Computed values

orthorhombic silicon dioxide (space group Ibam); PBEsol (remark: doubtful); hole mass (harmonic mean over directions) 3.299 m_e
Bi2STeI2 (space group Pm), sheet, 1 layer; r²SCAN+D3(BJ); hole mass (harmonic mean over directions) 0.714 m_e
monoclinic Sr2TeH2 (space group C2/m); BEEF-vdW; hole mass (harmonic mean over directions) 0.654 m_e
monoclinic La3LuO6 (space group Cm); r2SCAN (remark: doubtful); hole mass (harmonic mean over directions) 2.708 m_e
monoclinic Mg3Zn2Cd4Se9 (space group Cm); r2SCAN; hole mass (harmonic mean over directions) 0.339 m_e; energy of mixing from MgCd2Se3 and MgZn2Se3 in the P3m1 structure -0.235 meV/atom
orthorhombic Sr3GeO (space group Pnma); r2SCAN; hole mass (harmonic mean over directions) 0.194 m_e
monoclinic MgZn5O6 (space group C2/m); r2SCAN (remark: doubtful); hole mass (harmonic mean over directions) 0.835 m_e
orthorhombic InPbClI2 (space group Cmcm), nanosheet, thickness 1 layer; rVV10; hole mass (harmonic mean over directions) 0.594 m_e
RbAgS3 (space group C2/c); LDA (remark: doubtful); hole mass (harmonic mean over directions) 1.060 m_e
monoclinic ScIn2AlN4 (space group Pm); rSCAN; hole mass (harmonic mean over directions) 0.547 m_e
monoclinic ZnSnGeO5 (space group C2/c); LDA (remark: doubtful); hole mass (harmonic mean over directions) 2.277 m_e
monoclinic Na2Li2MgZnTe4 (space group Cm); HSE06; hole mass (harmonic mean over directions) 0.539 m_e; shear modulus (Hill average) 13.15 GPa; Young's modulus (Hill average) 33.57 GPa; energy of mixing from NaLiZnTe2 and NaLiMgTe2 in the P3m1 structure 1.729 meV/atom; Poisson's ratio (Hill average) 0.277; longitudinal speed of sound in a polycrystal 3.260 km/s
TeSO4 (space group Ima2); BEEF-vdW; hole mass (harmonic mean over directions) 3.985 m_e
rhombohedral bismuth(III) telluride (space group R3m), nanosheet, 2 layers thick; r²SCAN+D4; hole mass (harmonic mean over directions) 0.582 m_e
monoclinic Pb4Sn2S2TeSe3 (space group Cm); HSE06 (remark: doubtful); hole mass (harmonic mean over directions) 0.130 m_e
WMoS3Te (space group Pm); r²SCAN+D3(BJ); hole mass (harmonic mean over directions) 0.918 m_e